Relaxed structures from a DFT study of W substituting for Ru at the coincidence interface of RuAl(110) with Ta-terminated WC-type TaN(0001)

They can include metastable forms and reference structures, such as a clean host or a free molecule. Learned potentials proposed many of the starting structures, and made any amorphous part.

A periodic cell (Al72N60Ru71Ta80W), relaxed in r2SCAN with the first 64 atoms held:
284
Lattice="5.9655 8.4365 0 -11.931 8.4365 0 0.6049 -0.4314 24.0188" pbc="T T T"
Ru -0.198 3.877 0.05
Ru 2.674 3.873 0.046
Ru -9.371 7.977 0.029
Ru 2.785 8.096 0.05
Ru 5.657 8.091 0.046
Ru -6.388 12.195 0.029
Ru -3.021 3.96 0.136
Ru -6.536 7.944 0.085
Ru -0.039 8.178 0.136
Ru -3.553 12.163 0.085
Al -7.869 5.762 0.229
Al -4.887 9.981 0.229
Al 1.196 1.733 0.281
Al -4.742 5.963 0.293
Al 4.179 5.951 0.281
Al -1.648 6.105 0.28
Al -1.759 10.181 0.293
Al 1.334 10.323 0.28
Al -1.744 1.773 0.514
Al 1.239 5.992 0.514
Al -7.832 10.123 0.498
Al -4.849 14.341 0.498
N -7.121 5.087 20.329
N -4.138 9.305 20.329
N 0.288 2.91 20.411
N 2.993 4.179 20.408
N -2.124 4.574 20.388
N 0.577 5.854 20.417
N -4.454 6.329 20.361
N -9.497 6.762 20.38
N 3.271 7.128 20.411
N -1.829 7.568 20.38
N -6.803 8.029 20.374
N 5.976 8.397 20.408
N 0.858 8.792 20.388
N -9.223 9.69 20.395
N 3.56 10.072 20.417
N -1.472 10.547 20.361
N -6.514 10.981 20.38
N 1.154 11.786 20.38
N -3.82 12.247 20.374
N -6.24 13.908 20.395
Ta -5.48 4.962 21.841
Ta -7.744 6.663 21.811
Ta -5.074 7.925 21.828
Ta -2.498 9.18 21.841
Ta -4.761 10.881 21.811
Ta -2.091 12.143 21.828
Ta -0.699 1.495 21.908
Ta 2.005 2.802 21.868
Ta -3.192 3.158 21.86
Ta -0.463 4.375 21.855
Ta 2.284 5.713 21.908
Ta -2.798 6.119 21.855
Ta 4.987 7.02 21.868
Ta -0.21 7.376 21.86
Ta -10.173 8.265 21.854
Ta 2.52 8.593 21.855
Ta -7.499 9.578 21.879
Ta 0.185 10.337 21.855
Ta -7.19 12.484 21.854
Ta -4.517 13.796 21.879
Ru -2.602 7.623 24.012
Ru 0.381 11.841 24.012
Al -4.738 3.881 2.288
Ru -6.281 5.931 2.28
Ru -3.242 5.973 2.319
Al -10.756 8.017 2.333
Al -4.776 8.022 2.267
Al -1.756 8.099 2.287
Ru -6.263 10.116 2.331
Ru -3.298 10.15 2.278
Ru -0.259 10.191 2.318
Al -7.774 12.236 2.333
Al -1.792 12.241 2.266
Ru -3.28 14.334 2.334
Ru -0.246 1.739 2.405
Al -1.721 3.862 2.389
Al 1.21 3.879 2.356
Ru -0.289 5.989 2.384
Ru 2.738 5.958 2.409
Al -7.818 8.029 2.36
Al 1.263 8.08 2.388
Al 4.193 8.097 2.356
Ru -9.308 10.163 2.385
Ru 2.692 10.206 2.382
Al -4.834 12.248 2.359
Ru -6.326 14.381 2.389
Al -7.747 5.931 4.444
Al -4.768 5.942 4.431
Ru -9.262 8.043 4.433
Ru -6.251 8.036 4.407
Ru -3.27 8.049 4.408
Ru -0.286 8.07 4.45
Al -7.751 10.149 4.448
Al -4.759 10.149 4.434
Al -1.786 10.161 4.427
Ru -6.278 12.263 4.431
Ru -3.267 12.257 4.406
Ru -0.288 12.269 4.41
Al -1.784 1.745 4.497
Al 1.189 1.739 4.523
Ru 2.69 3.845 4.457
Ru -3.27 3.853 4.453
Ru -0.291 3.859 4.479
Al -1.782 5.96 4.502
Al 1.204 5.963 4.511
Al 4.175 5.956 4.536
Ru 2.693 8.075 4.479
Ru 5.674 8.059 4.459
Al 1.202 10.179 4.499
Al -4.77 14.368 4.459
Ru -6.266 5.923 6.55
Al -7.752 8.046 6.487
Al -4.769 8.034 6.52
Al -1.786 8.041 6.546
Ru -3.284 10.142 6.544
Ru -6.247 10.154 6.537
Al -4.763 12.266 6.481
Al -1.789 12.255 6.526
Ru -0.311 1.745 6.593
Al -4.766 3.822 6.552
Al -1.784 3.852 6.611
Al 1.195 3.851 6.567
Ru -3.284 5.933 6.587
Ru -0.289 5.958 6.626
Ru 2.682 5.964 6.62
Al -10.717 8.066 6.557
Al 1.194 8.069 6.606
Al 4.182 8.066 6.568
Ru -9.218 10.177 6.555
Ru -0.303 10.153 6.581
Ru 2.696 10.176 6.619
Al -7.746 12.29 6.551
Ru -6.237 14.395 6.579
Ru -3.272 14.374 6.56
Al 1.24 1.737 8.571
Al -4.836 5.906 8.643
Al 4.24 5.974 8.649
Ru -6.317 8.032 8.617
Al -1.861 10.133 8.638
Al -7.705 10.205 8.605
Ru -3.342 12.248 8.623
Ru -6.204 12.274 8.617
Ru -3.298 3.824 8.749
Ru -0.252 3.865 8.744
Ru 2.681 3.866 8.692
Al -7.765 5.887 8.666
Al -1.795 5.913 8.746
Ru -3.287 8.002 8.663
Ru -9.17 8.071 8.663
Ru -0.329 8.054 8.742
Ru 2.722 8.102 8.728
Ru 5.679 8.094 8.672
Al -4.789 10.112 8.661
Al 1.183 10.135 8.739
Ru -0.3 12.213 8.668
Al -4.738 14.41 8.67
Al -1.749 1.779 8.753
Al 1.216 6.009 8.757
Al -10.702 7.989 10.532
Al -4.844 7.997 10.51
Al -1.87 12.213 10.508
Al -7.685 12.398 10.517
Al -1.749 3.856 10.749
Al -7.69 7.948 10.748
Al 1.206 8.102 10.739
Al -4.784 12.258 10.738
Al -4.885 3.637 10.788
Al 1.337 4.105 10.811
Al -1.93 7.878 10.783
Al 4.347 8.246 10.781
Ru 0.109 1.866 10.894
Ru -3.549 5.829 10.926
Ru 2.948 6.133 10.922
Ru -0.594 10.053 10.934
W -9.172 10.189 10.943
Ru -6.372 5.817 10.988
Ru -0.249 5.978 11.042
Ru -3.44 10.084 10.98
Ru -6.369 10.157 10.958
Ru 2.761 10.167 11.03
Ru -6.166 14.407 10.984
Ru -3.279 14.366 10.976
Ta -5.118 7.893 13.146
Ta -10.241 8.26 13.143
Ta -2.123 12.106 13.148
Ta -0.776 1.477 13.202
Ta 1.932 2.715 13.246
Ta -3.087 3.264 13.209
Ta -0.414 4.434 13.212
Ta -5.355 4.965 13.224
Ta 2.184 5.702 13.216
Ta -2.688 6.227 13.207
Ta -7.794 6.578 13.198
Ta 4.909 6.911 13.211
Ta -0.109 7.49 13.21
Ta 2.579 8.652 13.202
Ta -2.38 9.194 13.221
Ta -7.547 9.537 13.206
Ta 0.3 10.441 13.207
Ta -4.815 10.799 13.184
Ta -7.279 12.458 13.155
Ta -4.57 13.774 13.172
N -7.109 5.074 14.65
N 5.948 8.387 14.647
N -4.131 9.297 14.646
N -6.557 10.937 14.645
N -3.855 12.226 14.633
N -6.276 13.883 14.645
N -3.568 15.151 14.642
N 0.252 2.888 14.691
N -4.732 3.388 14.71
N 2.97 4.178 14.66
N -2.068 4.631 14.692
N 0.556 5.874 14.684
N -4.416 6.339 14.655
N 3.246 7.105 14.679
N -1.754 7.611 14.708
N -6.837 8.004 14.655
N 0.917 8.85 14.69
N -9.253 9.66 14.657
N 3.545 10.088 14.674
N -1.433 10.555 14.655
Ta -0.705 1.503 16.096
Ta 1.98 2.775 16.098
Ta -3.07 3.216 16.101
Ta -0.399 4.463 16.103
Ta -5.443 4.924 16.088
Ta 2.277 5.723 16.102
Ta -2.762 6.183 16.094
Ta -7.838 6.604 16.07
Ta 4.964 6.994 16.087
Ta -0.088 7.436 16.102
Ta -5.145 7.878 16.058
Ta -10.243 8.262 16.066
Ta 2.585 8.681 16.099
Ta -2.462 9.144 16.086
Ta -7.549 9.543 16.081
Ta 0.222 10.401 16.094
Ta -4.855 10.826 16.065
Ta -2.162 12.096 16.055
Ta -7.26 12.484 16.067
Ta -4.566 13.761 16.068
N 0.293 2.911 17.544
N 2.985 4.187 17.536
N -2.084 4.613 17.538
N -7.142 5.059 17.506
N 0.597 5.869 17.544
N -4.457 6.328 17.516
N 3.277 7.13 17.541
N -1.78 7.579 17.531
N -6.838 8.014 17.51
N 5.968 8.404 17.533
N 0.9 8.832 17.537
N -4.159 9.278 17.504
N -9.238 9.676 17.527
N 3.581 10.086 17.542
N -1.475 10.547 17.515
N -6.552 10.956 17.514
N 1.204 11.796 17.531
N -3.856 12.234 17.505
N -6.254 13.895 17.522
N -3.571 15.172 17.513
Ta -7.832 6.615 18.942
Ta -5.145 7.88 18.944
Ta -4.848 10.834 18.94
Ta -2.162 12.098 18.942
Ta -0.701 1.505 18.996
Ta 1.991 2.782 18.979
Ta -3.088 3.194 18.977
Ta -0.405 4.46 18.984
Ta -5.451 4.918 18.954
Ta 2.282 5.724 18.997
Ta -2.78 6.162 18.966
Ta 4.975 7 18.976
Ta -0.106 7.413 18.977
Ta -10.229 8.283 18.965
Ta 2.578 8.678 18.982
Ta -2.469 9.137 18.954
Ta -7.534 9.562 18.971
Ta 0.203 10.38 18.966
Ta -7.246 12.502 18.966
Ta -4.552 13.779 18.968

A periodic cell (Al72N60Ru71Ta80W), relaxed in r2SCAN with the first 64 atoms held:
284
Lattice="5.9655 8.4365 0 -11.931 8.4365 0 0.6049 -0.4314 24.0188" pbc="T T T"
Ru -0.198 3.877 0.05
Ru 2.674 3.873 0.046
Ru -9.371 7.977 0.029
Ru 2.785 8.096 0.05
Ru 5.657 8.091 0.046
Ru -6.388 12.195 0.029
Ru -3.021 3.96 0.136
Ru -6.536 7.944 0.085
Ru -0.039 8.178 0.136
Ru -3.553 12.163 0.085
Al -7.869 5.762 0.229
Al -4.887 9.981 0.229
Al 1.196 1.733 0.281
Al -4.742 5.963 0.293
Al 4.179 5.951 0.281
Al -1.648 6.105 0.28
Al -1.759 10.181 0.293
Al 1.334 10.323 0.28
Al -1.744 1.773 0.514
Al 1.239 5.992 0.514
Al -7.832 10.123 0.498
Al -4.849 14.341 0.498
N -7.121 5.087 20.329
N -4.138 9.305 20.329
N 0.288 2.91 20.411
N 2.993 4.179 20.408
N -2.124 4.574 20.388
N 0.577 5.854 20.417
N -4.454 6.329 20.361
N -9.497 6.762 20.38
N 3.271 7.128 20.411
N -1.829 7.568 20.38
N -6.803 8.029 20.374
N 5.976 8.397 20.408
N 0.858 8.792 20.388
N -9.223 9.69 20.395
N 3.56 10.072 20.417
N -1.472 10.547 20.361
N -6.514 10.981 20.38
N 1.154 11.786 20.38
N -3.82 12.247 20.374
N -6.24 13.908 20.395
Ta -5.48 4.962 21.841
Ta -7.744 6.663 21.811
Ta -5.074 7.925 21.828
Ta -2.498 9.18 21.841
Ta -4.761 10.881 21.811
Ta -2.091 12.143 21.828
Ta -0.699 1.495 21.908
Ta 2.005 2.802 21.868
Ta -3.192 3.158 21.86
Ta -0.463 4.375 21.855
Ta 2.284 5.713 21.908
Ta -2.798 6.119 21.855
Ta 4.987 7.02 21.868
Ta -0.21 7.376 21.86
Ta -10.173 8.265 21.854
Ta 2.52 8.593 21.855
Ta -7.499 9.578 21.879
Ta 0.185 10.337 21.855
Ta -7.19 12.484 21.854
Ta -4.517 13.796 21.879
Ru -2.602 7.623 24.012
Ru 0.381 11.841 24.012
Al -4.737 3.884 2.29
Ru -6.28 5.936 2.278
Ru -3.241 5.976 2.315
Al -10.758 8.021 2.329
Al -4.772 8.027 2.268
Al -1.756 8.102 2.29
Ru -6.263 10.12 2.334
Ru -3.298 10.155 2.282
Ru -0.259 10.194 2.317
Al -7.773 12.24 2.331
Al -1.791 12.244 2.267
Ru -3.283 14.339 2.33
Ru -0.244 1.744 2.409
Al -1.72 3.865 2.391
Al 1.21 3.884 2.356
Ru -0.287 5.992 2.383
Ru 2.74 5.963 2.408
Al -7.817 8.033 2.358
Al 1.263 8.084 2.392
Al 4.193 8.101 2.356
Ru -9.309 10.168 2.39
Ru 2.695 10.21 2.385
Al -4.834 12.251 2.358
Ru -6.326 14.386 2.389
Al -7.763 5.937 4.426
Al -4.759 5.948 4.424
Ru -6.252 8.041 4.405
Ru -9.267 8.053 4.428
Ru -3.268 8.057 4.414
Al -4.768 10.153 4.446
Al -1.78 10.166 4.431
Ru -6.278 12.269 4.432
Ru -3.27 12.257 4.406
Ru -0.288 12.279 4.41
Al 1.188 1.747 4.536
Al -1.772 1.754 4.513
Ru 2.694 3.847 4.458
Ru -3.267 3.854 4.457
Ru -0.286 3.867 4.481
Al -1.781 5.967 4.495
Al 1.216 5.971 4.503
Al 4.174 5.964 4.534
Ru -0.284 8.076 4.454
Ru 2.697 8.088 4.481
Ru 5.676 8.066 4.458
Al -7.75 10.155 4.457
Al 1.199 10.188 4.504
Al -4.769 14.372 4.456
Ru -6.29 5.937 6.509
Al -4.763 8.048 6.527
Al -7.76 8.058 6.475
Al -4.768 12.267 6.484
Al -1.789 12.26 6.524
Ru -0.299 1.759 6.623
Al -4.761 3.838 6.555
Al -1.786 3.863 6.617
Al 1.204 3.86 6.567
Ru -3.272 5.939 6.582
Ru -0.272 5.969 6.607
Ru 2.689 5.978 6.618
Al -10.722 8.079 6.551
Al -1.783 8.051 6.561
Al 1.198 8.084 6.607
Al 4.186 8.082 6.569
Ru -3.282 10.146 6.55
Ru -9.219 10.186 6.574
Ru -6.262 10.161 6.559
Ru -0.3 10.166 6.592
Ru 2.699 10.199 6.633
Al -7.738 12.297 6.551
Ru -6.234 14.403 6.577
Ru -3.278 14.38 6.553
Al -4.896 5.97 8.514
Ru -9.18 8.062 8.626
Ru -6.334 8.072 8.608
Al -1.863 10.146 8.638
Ru -6.2 12.286 8.629
Ru -3.329 12.279 8.617
Al 1.273 1.757 8.658
Ru -0.258 3.872 8.723
Ru 2.697 3.889 8.666
Al -7.761 5.909 8.66
Al -1.727 5.947 8.702
Al 4.255 5.978 8.661
Ru -3.281 7.99 8.716
Ru 2.726 8.099 8.725
Ru 5.683 8.104 8.669
Al -4.773 10.142 8.656
Al 1.203 10.146 8.743
Al -7.736 10.221 8.682
Ru -0.286 12.229 8.67
Al -4.742 14.429 8.681
Al -1.769 1.795 8.767
Al 1.224 6.004 8.757
Ru -0.311 8.072 8.754
Ru -3.313 3.927 8.877
Al -10.673 8.096 10.525
Al -4.893 8.143 10.513
Al -1.862 12.241 10.508
Al -7.706 12.335 10.527
Al 1.234 8.076 10.75
Al -4.745 12.288 10.739
Al -1.672 3.814 10.781
Al 1.338 3.997 10.769
W -3.677 5.791 10.819
Al -1.901 7.849 10.814
Al -7.735 8.066 10.752
Al 4.324 8.211 10.767
Ru -0.022 1.835 10.911
Ru 2.949 6.076 10.912
Ru -0.606 10.023 10.934
Al 0.964 11.946 10.855
Ru -6.292 5.855 10.955
Ru -0.199 5.955 11.041
Ru -3.393 10.111 10.98
Ru -9.14 10.208 10.993
Ru -6.276 10.233 10.981
Ru 2.77 10.158 11.049
Ru -6.144 14.423 10.989
Ru -3.257 14.425 10.967
Ta -5.121 7.885 13.146
Ta -2.131 12.107 13.147
Ta -0.803 1.473 13.208
Ta 1.925 2.693 13.212
Ta -3.095 3.26 13.215
Ta -0.41 4.42 13.219
Ta -5.366 4.963 13.242
Ta 2.181 5.687 13.209
Ta -2.703 6.201 13.212
Ta -7.773 6.596 13.185
Ta 4.908 6.909 13.209
Ta -0.11 7.481 13.214
Ta -10.243 8.254 13.151
Ta 2.572 8.639 13.209
Ta -2.386 9.181 13.222
Ta -7.54 9.556 13.183
Ta 0.286 10.413 13.222
Ta -4.805 10.813 13.179
Ta -7.261 12.474 13.15
Ta -4.55 13.781 13.177
N -6.837 8.014 14.645
N 5.947 8.388 14.649
N -4.132 9.294 14.648
N -9.254 9.667 14.65
N -6.55 10.939 14.638
N -3.851 12.231 14.638
N -6.27 13.886 14.647
N -3.564 15.157 14.638
N 0.262 2.881 14.683
N -4.735 3.38 14.711
N 2.964 4.168 14.651
N -2.068 4.612 14.694
N -7.112 5.077 14.655
N 0.556 5.866 14.684
N -4.427 6.335 14.659
N 3.245 7.097 14.681
N -1.751 7.611 14.706
N 0.914 8.837 14.7
N 3.538 10.084 14.684
N -1.438 10.551 14.656
Ta -0.706 1.499 16.099
Ta 1.981 2.774 16.089
Ta -3.072 3.211 16.105
Ta -0.4 4.458 16.104
Ta -5.445 4.921 16.092
Ta 2.277 5.718 16.099
Ta -2.762 6.179 16.091
Ta -7.837 6.607 16.067
Ta 4.964 6.992 16.087
Ta -0.09 7.43 16.103
Ta -5.146 7.879 16.057
Ta -10.243 8.264 16.063
Ta 2.583 8.676 16.103
Ta -2.463 9.14 16.085
Ta -7.548 9.546 16.072
Ta 0.22 10.396 16.098
Ta -4.854 10.825 16.064
Ta -2.162 12.096 16.056
Ta -7.26 12.483 16.062
Ta -4.564 13.763 16.069
N 0.294 2.908 17.543
N 2.986 4.184 17.533
N -2.085 4.612 17.538
N -7.143 5.059 17.506
N 0.597 5.865 17.545
N -4.457 6.327 17.516
N 3.277 7.126 17.542
N -1.781 7.575 17.531
N -6.838 8.017 17.507
N 5.969 8.402 17.533
N 0.898 8.828 17.54
N -4.16 9.278 17.504
N -9.237 9.676 17.523
N 3.58 10.083 17.544
N -1.476 10.545 17.516
N -6.552 10.956 17.511
N 1.203 11.793 17.535
N -3.856 12.235 17.506
N -6.254 13.894 17.521
N -3.57 15.173 17.511
Ta -7.832 6.615 18.941
Ta -5.145 7.88 18.943
Ta -4.849 10.834 18.939
Ta -2.163 12.098 18.943
Ta -0.701 1.504 18.997
Ta 1.992 2.781 18.977
Ta -3.089 3.193 18.978
Ta -0.405 4.459 18.983
Ta -5.451 4.918 18.955
Ta 2.282 5.723 18.997
Ta -2.78 6.161 18.966
Ta 4.975 6.999 18.976
Ta -0.106 7.411 18.978
Ta -10.229 8.282 18.964
Ta 2.577 8.676 18.983
Ta -2.469 9.136 18.953
Ta -7.534 9.562 18.968
Ta 0.202 10.379 18.968
Ta -7.246 12.501 18.964
Ta -4.552 13.78 18.968

A periodic cell (Al72N60Ru71Ta80W), relaxed in r2SCAN with the first 64 atoms held:
284
Lattice="5.9655 8.4365 0 -11.931 8.4365 0 0.6049 -0.4314 24.0188" pbc="T T T"
Ru -0.198 3.877 0.05
Ru 2.674 3.873 0.046
Ru -9.371 7.977 0.029
Ru 2.785 8.096 0.05
Ru 5.657 8.091 0.046
Ru -6.388 12.195 0.029
Ru -3.021 3.96 0.136
Ru -6.536 7.944 0.085
Ru -0.039 8.178 0.136
Ru -3.553 12.163 0.085
Al -7.869 5.762 0.229
Al -4.887 9.981 0.229
Al 1.196 1.733 0.281
Al -4.742 5.963 0.293
Al 4.179 5.951 0.281
Al -1.648 6.105 0.28
Al -1.759 10.181 0.293
Al 1.334 10.323 0.28
Al -1.744 1.773 0.514
Al 1.239 5.992 0.514
Al -7.832 10.123 0.498
Al -4.849 14.341 0.498
N -7.121 5.087 20.329
N -4.138 9.305 20.329
N 0.288 2.91 20.411
N 2.993 4.179 20.408
N -2.124 4.574 20.388
N 0.577 5.854 20.417
N -4.454 6.329 20.361
N -9.497 6.762 20.38
N 3.271 7.128 20.411
N -1.829 7.568 20.38
N -6.803 8.029 20.374
N 5.976 8.397 20.408
N 0.858 8.792 20.388
N -9.223 9.69 20.395
N 3.56 10.072 20.417
N -1.472 10.547 20.361
N -6.514 10.981 20.38
N 1.154 11.786 20.38
N -3.82 12.247 20.374
N -6.24 13.908 20.395
Ta -5.48 4.962 21.841
Ta -7.744 6.663 21.811
Ta -5.074 7.925 21.828
Ta -2.498 9.18 21.841
Ta -4.761 10.881 21.811
Ta -2.091 12.143 21.828
Ta -0.699 1.495 21.908
Ta 2.005 2.802 21.868
Ta -3.192 3.158 21.86
Ta -0.463 4.375 21.855
Ta 2.284 5.713 21.908
Ta -2.798 6.119 21.855
Ta 4.987 7.02 21.868
Ta -0.21 7.376 21.86
Ta -10.173 8.265 21.854
Ta 2.52 8.593 21.855
Ta -7.499 9.578 21.879
Ta 0.185 10.337 21.855
Ta -7.19 12.484 21.854
Ta -4.517 13.796 21.879
Ru -2.602 7.623 24.012
Ru 0.381 11.841 24.012
Al -4.738 8.027 2.22
Al -4.745 3.881 2.288
Ru -6.277 5.936 2.277
Ru -3.237 5.967 2.317
Al -10.75 8.018 2.322
Al -7.832 8.032 2.345
Al -1.757 8.102 2.285
Al 4.165 8.092 2.32
Ru -6.257 10.117 2.33
Ru -3.293 10.163 2.28
Ru -0.26 10.189 2.319
Al -7.77 12.234 2.343
Al -1.788 12.246 2.273
Ru -3.281 14.335 2.339
Ru -0.247 1.738 2.408
Al -1.714 3.861 2.387
Al 1.21 3.878 2.361
Ru 2.733 5.948 2.409
Ru -0.288 5.992 2.385
Al 1.262 8.078 2.388
Ru -9.309 10.166 2.392
Ru 2.69 10.21 2.382
Al -4.834 12.254 2.368
Ru -6.329 14.384 2.386
Ru -6.187 8.039 4.318
Ru -3.268 3.851 4.441
Al -7.74 5.937 4.442
Al -4.756 5.93 4.435
Ru -9.264 8.046 4.435
Ru -3.263 8.054 4.403
Ru -0.287 8.072 4.45
Ru 5.622 8.063 4.391
Al -1.787 10.171 4.435
Ru -6.272 12.264 4.443
Ru -3.265 12.286 4.432
Ru -0.292 12.273 4.415
Al 1.186 1.736 4.54
Al -1.786 1.756 4.509
Ru 2.687 3.817 4.482
Ru -0.284 3.861 4.481
Al 4.165 5.94 4.539
Al -1.781 5.96 4.503
Al 1.207 5.959 4.513
Ru 2.687 8.077 4.477
Al -7.746 10.156 4.457
Al -4.751 10.172 4.451
Al 1.198 10.183 4.503
Al -4.778 14.376 4.466
Al -7.552 8.051 6.264
Al -10.915 8.075 6.397
Al -4.758 3.824 6.542
Al -4.765 8.045 6.517
Al -1.789 8.046 6.55
Al -4.755 12.283 6.503
Al -1.792 12.266 6.536
Ru -0.309 1.768 6.616
Al 1.203 3.846 6.578
Al -1.8 3.86 6.596
Ru -6.263 5.919 6.56
Ru -3.287 5.943 6.585
Ru -0.287 5.961 6.626
Ru 2.681 5.962 6.618
Al 1.195 8.069 6.606
Al 4.175 8.068 6.566
Ru -6.253 10.167 6.569
Ru -3.282 10.152 6.554
Ru -0.302 10.155 6.59
Ru 2.696 10.176 6.622
Al -7.751 12.275 6.558
Ru -6.243 14.381 6.583
Ru -9.221 10.004 6.722
Ru -3.271 14.563 6.721
W -9.099 8.046 8.345
Al -4.837 5.909 8.644
Ru -6.474 8.044 8.638
Ru -6.205 12.289 8.645
Ru -3.326 12.263 8.632
Al 1.178 1.846 8.711
Ru -3.303 3.83 8.745
Ru -0.286 3.903 8.726
Ru 2.695 3.88 8.679
Al -7.671 5.765 8.728
Al -1.819 5.933 8.745
Al 4.244 5.981 8.663
Ru -3.317 8.007 8.668
Ru -0.325 8.047 8.744
Ru 2.738 8.088 8.728
Ru 5.74 8.097 8.67
Al -4.782 10.129 8.672
Al -1.863 10.123 8.65
Al 1.206 10.114 8.75
Al -7.657 10.318 8.744
Ru -0.273 12.178 8.677
Al -4.817 14.349 8.749
Al -1.76 1.775 8.763
Al 1.224 6.002 8.763
Al -4.877 8.013 10.499
Al -10.646 8.11 10.522
Al -1.85 12.196 10.527
Al -7.708 12.343 10.551
Al 1.219 8.073 10.741
Al -4.872 3.638 10.798
Al -1.778 3.866 10.751
Al 1.317 4.005 10.77
Al -1.922 7.871 10.785
Al -7.739 8.06 10.836
Al 4.333 8.209 10.762
Al -4.75 12.275 10.755
Ru -0.05 1.856 10.932
Ru -3.567 5.848 10.927
Ru 2.941 6.077 10.919
Ru -0.564 10.038 10.933
Ru -6.384 5.846 11.002
Ru -0.24 5.952 11.044
Ru -3.408 10.072 10.982
Ru -9.149 10.2 10.979
Ru -6.269 10.205 10.99
Ru 2.767 10.151 11.047
Ru -6.155 14.433 11.004
Ru -3.282 14.428 10.968
Ta -5.119 7.897 13.145
Ta -0.809 1.466 13.222
Ta 1.924 2.688 13.206
Ta -3.091 3.263 13.216
Ta -0.415 4.42 13.208
Ta -5.356 4.965 13.227
Ta 2.177 5.682 13.214
Ta -2.687 6.223 13.205
Ta -7.788 6.582 13.201
Ta 4.898 6.911 13.218
Ta -0.109 7.48 13.211
Ta -10.247 8.251 13.152
Ta 2.569 8.64 13.207
Ta -2.376 9.189 13.221
Ta -7.541 9.566 13.197
Ta 0.298 10.44 13.212
Ta -4.803 10.807 13.187
Ta -2.13 12.111 13.155
Ta -7.26 12.474 13.162
Ta -4.554 13.78 13.182
N -6.836 8.013 14.644
N -4.127 9.297 14.649
N -6.549 10.941 14.645
N -3.853 12.232 14.643
N -3.568 15.157 14.644
N 0.261 2.88 14.681
N -4.735 3.388 14.714
N 2.962 4.168 14.656
N -2.069 4.627 14.693
N -7.109 5.076 14.655
N 0.555 5.868 14.685
N -4.416 6.34 14.655
N 3.24 7.099 14.685
N -1.754 7.607 14.708
N 5.945 8.386 14.655
N 0.912 8.845 14.694
N -9.257 9.667 14.652
N 3.536 10.086 14.689
N -1.433 10.556 14.658
N -6.272 13.887 14.653
Ta -0.707 1.501 16.102
Ta 1.979 2.775 16.089
Ta -3.072 3.215 16.105
Ta -0.4 4.46 16.102
Ta -5.443 4.925 16.09
Ta 2.275 5.719 16.101
Ta -2.762 6.182 16.094
Ta -7.837 6.608 16.071
Ta 4.962 6.993 16.092
Ta -0.09 7.433 16.102
Ta -5.144 7.88 16.056
Ta -10.244 8.265 16.066
Ta 2.582 8.678 16.103
Ta -2.462 9.143 16.087
Ta -7.548 9.546 16.076
Ta 0.221 10.4 16.096
Ta -4.854 10.826 16.068
Ta -2.161 12.098 16.059
Ta -7.261 12.483 16.068
Ta -4.565 13.763 16.073
N 0.294 2.91 17.543
N 2.984 4.185 17.535
N -2.084 4.613 17.539
N -7.141 5.06 17.507
N 0.596 5.867 17.544
N -4.457 6.329 17.516
N 3.276 7.128 17.543
N -1.78 7.578 17.532
N -6.838 8.017 17.509
N 5.968 8.403 17.535
N 0.898 8.83 17.539
N -4.159 9.279 17.505
N -9.238 9.676 17.524
N 3.579 10.085 17.545
N -1.475 10.547 17.516
N -6.552 10.956 17.514
N 1.203 11.796 17.533
N -3.856 12.235 17.508
N -6.255 13.895 17.524
N -3.57 15.174 17.514
Ta -7.831 6.616 18.942
Ta -5.145 7.881 18.943
Ta -4.849 10.834 18.941
Ta -2.162 12.099 18.944
Ta -0.702 1.505 18.997
Ta 1.991 2.781 18.977
Ta -3.089 3.194 18.979
Ta -0.406 4.459 18.983
Ta -5.451 4.919 18.955
Ta 2.281 5.723 18.997
Ta -2.78 6.162 18.966
Ta 4.974 6.999 18.977
Ta -0.106 7.412 18.978
Ta -10.229 8.283 18.966
Ta 2.577 8.677 18.984
Ta -2.469 9.137 18.954
Ta -7.535 9.562 18.97
Ta 0.203 10.38 18.967
Ta -7.246 12.501 18.966
Ta -4.552 13.78 18.97
